{"formula": "SrAu2O4", "sg": "I4_1/a, tetragonal", "case": "neutral interstitial Au, supercell of 28 atoms", "xc": "rSCAN", "total spin magnetic moment of the cell [μB]": 1, "largest local magnetic moment (spin contribution) [μB]": 0.163}